DFT results

## TiTa2 (P-3m1), (0001) surface, 5.7 Å film
DFT-PBEsol results
nearest-neighbor distance averaged over all atoms: 2.679 Å
extent of the slab's atomic coordinates along the surface normal: 3.938 Å
min. internuclear distance: 2.660 Å